Simulation summary

Crystal  Functional  Remark  Reaction energy for separately adsorbed reactants and products [eV]
the reaction cyclo[CH2CH2CH2CH2CH2CH2CH2CH]* → cyclo[CH2CH2CH2CH2CH2CH2CHCH]* + H* on Ir(111)  r2SCAN+rVV10//rev-vdW-DF2  not checked against measurements  -0.51